With dielectric-dependent r2SCAN hybrid on r2SCAN geometries, we obtain for the perfect screw dislocation in InP (F-43m) (Burgers vector 1/2⟨110⟩, line along ⟨110⟩, lowest core structure found, dipole array with cores 20 Å apart) (remark: the same calculation in HSE06 missed its lab check) a topmost filled level measured from the top of the bulk valence band, at a bulk gap of 1.5 eV of 0.35 eV and an E_LUMO − E_VBM(bulk) (bulk E_g = 1.5 eV) of 1.42 eV.